WCl5 + CH3C(O)OH → W(CH3C(O)O)Cl4 + HCl (protonolysis, gas phase); ωB97M-V//ωB97X-D3(BJ) (remark: this method missed its lab check on transition metals' reaction enthalpies; strong spin-orbit coupling is left out); ΔH of reaction at 298 K -44.2 kJ mol⁻¹; Gibbs free energy change for the reaction at 100 °C and 1 bar -32.7 kJ mol⁻¹; Gibbs free energy change for the reaction at 200 °C and 1 bar -29.8 kJ mol⁻¹; Gibbs free energy change for the reaction at 300 °C and 1 bar -27.0 kJ mol⁻¹; Gibbs free energy change for the reaction at 400 °C and 1 bar -24.3 kJ mol⁻¹
gas-phase reaction Al(CH3CH(CH3)O)(CH3)2 + Si(OH)2(OSiH3)2 → Al(OSi(OH)(OSiH3)2)(CH3)2 + CH3CH(CH3)OH, second reactant: a molecular model of a geminal silanol; surface modeled: silica; ωB97M-V//ωB97X-D3(BJ) (remark: not checked against measurements; the pair has a much lower bound form, so the molecule may stay on the site instead; the new group bends back onto the metal, which a surface may not allow); ΔH of reaction at 298 K -39.2 kJ mol⁻¹; Gibbs free energy change for the reaction at 100 °C and 1 bar -27.2 kJ mol⁻¹; Gibbs free energy change for the reaction at 200 °C and 1 bar -24.4 kJ mol⁻¹; Gibbs free energy change for the reaction at 300 °C and 1 bar -21.6 kJ mol⁻¹; Gibbs free energy change for the reaction at 400 °C and 1 bar -18.8 kJ mol⁻¹
the gas-phase protolysis PtCl2(CO)2 + CH3CH2OH → Pt(CH3CH2O)Cl(CO)2 + HCl; CCSD(T)//ωB97X-D3(BJ) (remark: the same calculation in ωB97M-V missed its lab check on transition metals' reaction enthalpies); ΔH of reaction at 298 K 66.6 kJ mol⁻¹
gas-phase protolysis MoHCp2I + HI → MoCp2I2 + H2; PW6B95-D3(BJ)//ωB97X-D3(BJ) (remark: the same calculation in ωB97M-V missed its lab check on transition metals' reaction enthalpies); ΔH of reaction at 298 K -66.6 kJ mol⁻¹
Al(CH3CH(CH3)O)(CH3)(NH2)(g) + NH3(g) → Al(CH3CH(CH3)O)(NH2)2(g) + CH4(g); ωB97M-V//ωB97X-D3(BJ); ΔH of reaction at 298 K -82.4 kJ mol⁻¹; Gibbs free energy change for the reaction at 100 °C and 1 bar -78.5 kJ mol⁻¹; Gibbs free energy change for the reaction at 200 °C and 1 bar -77.9 kJ mol⁻¹; Gibbs free energy change for the reaction at 300 °C and 1 bar -77.3 kJ mol⁻¹; Gibbs free energy change for the reaction at 400 °C and 1 bar -76.8 kJ mol⁻¹
gas-phase oxidative addition Rh(EtCp) + GeH4 → RhH(EtCp)(GeH3); ωB97M-V//ωB97X-D3(BJ) (remark: this method missed its lab check on transition metals' reaction enthalpies; a species has a lower isomer); ΔH of reaction at 298 K -164.0 kJ mol⁻¹; Gibbs free energy change for the reaction at 100 °C and 1 bar -102.7 kJ mol⁻¹; Gibbs free energy change for the reaction at 200 °C and 1 bar -86.0 kJ mol⁻¹; Gibbs free energy change for the reaction at 300 °C and 1 bar -69.4 kJ mol⁻¹; Gibbs free energy change for the reaction at 400 °C and 1 bar -53.0 kJ mol⁻¹
gas-phase ligand exchange MoO2(acac)2 + SiH2Cl2 → MoO2(acac)Cl + SiH2ClOC(CH3)(CHC(CH3)(O)), acac: acetylacetonate; ωB97M-V//ωB97X-D3(BJ) (remark: not checked against measurements); ΔH of reaction at 298 K 29.6 kJ mol⁻¹; Gibbs free energy change for the reaction at 100 °C and 1 bar 18.9 kJ mol⁻¹; Gibbs free energy change for the reaction at 200 °C and 1 bar 16.1 kJ mol⁻¹; Gibbs free energy change for the reaction at 300 °C and 1 bar 13.2 kJ mol⁻¹; Gibbs free energy change for the reaction at 400 °C and 1 bar 10.4 kJ mol⁻¹
gas-phase ligand exchange CoCl2 + CH3CH(CH3)OH → Co(CH3CH(CH3)O)Cl + HCl; ωB97M-V//ωB97X-D3(BJ) (remark: this method missed its lab check on transition metals' reaction enthalpies); ΔH of reaction at 298 K 57.6 kJ mol⁻¹; Gibbs free energy change for the reaction at 100 °C and 1 bar 60.1 kJ mol⁻¹; Gibbs free energy change for the reaction at 200 °C and 1 bar 61.1 kJ mol⁻¹; Gibbs free energy change for the reaction at 300 °C and 1 bar 62.1 kJ mol⁻¹; Gibbs free energy change for the reaction at 400 °C and 1 bar 63.0 kJ mol⁻¹
the gas-phase protolysis Hf(N(CH3)2)3Cp + CH3OH → Hf(N(CH3)2)2(CH3O)Cp + HN(CH3)2; PW6B95-D3(BJ)//ωB97X-D3(BJ) (remark: the same calculation in ωB97M-V missed its lab check on transition metals' reaction enthalpies); ΔH of reaction at 298 K -70.3 kJ mol⁻¹
bimolecular gas-phase exchange WH(O)2Cl + SiH4 → WH2(O)2 + SiH3Cl; ωB97M-V//ωB97X-D3(BJ) (remark: not checked against measurements); ΔH of reaction at 298 K 62.2 kJ mol⁻¹; Gibbs free energy change for the reaction at 100 °C and 1 bar 59.6 kJ mol⁻¹; Gibbs free energy change for the reaction at 200 °C and 1 bar 59.0 kJ mol⁻¹; Gibbs free energy change for the reaction at 300 °C and 1 bar 58.3 kJ mol⁻¹; Gibbs free energy change for the reaction at 400 °C and 1 bar 57.7 kJ mol⁻¹
the gas-phase ligand exchange MgCp2 + AlCl3 → MgCpCl + AlCpCl2; ωB97M-V//ωB97X-D3(BJ) (remark: not checked against measurements); ΔH of reaction at 298 K 5.0 kJ mol⁻¹; Gibbs free energy change for the reaction at 100 °C and 1 bar -3.9 kJ mol⁻¹; Gibbs free energy change for the reaction at 200 °C and 1 bar -6.3 kJ mol⁻¹; Gibbs free energy change for the reaction at 300 °C and 1 bar -8.6 kJ mol⁻¹; Gibbs free energy change for the reaction at 400 °C and 1 bar -11.0 kJ mol⁻¹
the gas-phase ligand exchange IrF6 + Al(N(CH3)2)3 → Ir(N(CH3)2)F5 + Al(N(CH3)2)2F; PBE0-D3(BJ)//ωB97X-D3(BJ) (remark: not checked against measurements; spin-contaminated; strong spin-orbit coupling is left out); ΔH of reaction at 298 K -275.0 kJ mol⁻¹